compound & symmetry & case & theory & remark & result \\
\hline
BaLa2SnO6 & P21/c & (001) surface, 13.1 Å film & HSE06 & - & electron affinity 0.9 eV \\
orthorhombic ScCrO3 (scandium chromite) & Pnma & (001) face, 10.0 Å thick layer & HSE06 & not the ground state & net magnetic moment 0.6 μB per atom \\